When CsCl-type FeAl is calculated with PBE+D3, the net moment is 0.3 μB per atom.
We ran MS2 on spinel CuRh$_{2}$S$_{4}$ (space group #227) and found that its net moment is 0.0 μB per atom.
When C15 LaRh$_{2}$ (space group #227) is calculated with B3LYP, the net moment is 0.0 μB per atom.
When Sc5Pb3 (space group P63/mcm) is calculated with PBE0, the net moment is 0.0 μB per atom.
When CrCl$_{2}$ (space group #58) is calculated with optB88-vdW (remark: in its own antiferromagnetic order), the net moment is 0.0 μB per atom.
When EuZnGeS$_{4}$ (space group #70) is calculated with r2SCAN, the net moment is 0.5 μB per atom.
We ran rVV10 on Ni$_{2}$TiSn (space group #225) and found that its net moment is 0.0 μB per atom.
When filled skutterudite PrFe$_{4}$P$_{12}$ is calculated with vdW-DF2 (remark: 4f moments left out), the net moment is 0.0 μB per atom.
We ran PBEsol on YCrO$_{4}$ (space group #141) and found that its net moment is 0.2 μB per atom.
When CoGa$_{3}$ (space group #136) is calculated with PBE, the net moment is 0.0 μB per atom.
We ran BLYP on B20 CoSi (space group P213) and found that its net moment is 0.0 μB per atom.
In the lab, Co (P63/mmc) shows a saturation moment per atom of 1.72 μB (extrapolated to 0 K). When α-Co (space group #194) is calculated with BEEF-vdW, the net moment is 1.7 μB per atom.
When GdFe3(BO3)4 (space group R32) is calculated with PBEsol (remark: in its own antiferromagnetic order), the net moment is 0.0 μB per atom.
We ran OFR2 on Mo5Ge3 (space group P63/mcm) and found that its net moment is 0.0 μB per atom.
When B19 TiPt (space group Pmma) is calculated with rev-vdW-DF2, the net moment is 0.0 μB per atom.
When CdI2-type TiCl2 (space group P-3m1) is calculated with r2SCAN0 (remark: in its own antiferromagnetic order), the net moment is 0.0 μB per atom.